Calculated properties

compound & system & theory & result \\
\hline
the reactant complex of the gas-phase reaction Ru(C2H5)Cp(CO) + SiH3NHSiH3 → RuH(N(SiH3)2)(C2H5)Cp(CO) & singlet; second reactant: a molecular model of an imide bridge; surface modeled: silicon nitride & ωB97X-D3(BJ) & hydrogen–nitrogen distance for the bond that the reaction cleaves 1.02 Å; MBO of the H–N bond that breaks in the reaction 0.89; separation of the ruthenium and hydrogen atoms between which the reaction forms a bond 2.63 Å; Mayer bond order for the ruthenium–hydrogen bond established in the course of the reaction 0.04; separation of the ruthenium and nitrogen atoms between which the reaction forms a bond 2.20 Å; Mayer bond order for the ruthenium–nitrogen bond established in the course of the reaction 0.37 \\
the gas-phase reaction Hf(MeCp)2(CH3)2 + Si(NH2)4 → Hf(NHSi(NH2)3)(MeCp)(CH3)2 + MeCpH & second reactant: a molecular model of an amino group; surface modeled: silicon nitride; MeCpH: 1-methylcyclopentadiene & ωB97X-D3(BJ) & length of the reacting H–N bond in the second reactant 1.01 Å; Mayer bond order of the reacting H-N bond in the second reactant 0.95 \\
transition state of the gas-phase reaction Mo(N(CH3)2)4 + SiH3OH → Mo(N(CH3)2)3(OSiH3) + HN(CH3)2 & singlet path; second reactant: a molecular model of a lone silanol, in its smallest model; surface modeled: silica & ωB97X-D3(BJ) & length of the developing hydrogen–nitrogen bond 1.40 Å; Mayer bond order (MBO) of the H–N bond being formed 0.27 \\
transition-state structure for vapor-phase formation of CH$_{3}$N(CH$_{3}$)SiH$_{2}$OSiH$_{2}$OH from HN(CH$_{3}$)$_{2}$ and cyclo-(OSiH$_{2}$OSiH$_{2}$) & singlet path; second reactant: a molecular model of a siloxane ring of two Si; surface modeled: silica & ωB97X-D3(BJ) & d(H–N) of the breaking bond 1.06 Å; Mayer bond index of the breaking H···N bond 0.82; d(Si–O) of the breaking bond 2.39 Å; Mayer bond index of the breaking Si···O bond 0.28; length of the developing hydrogen–oxygen bond 1.64 Å; Mayer bond order (MBO) of the H–O bond being formed 0.17 \\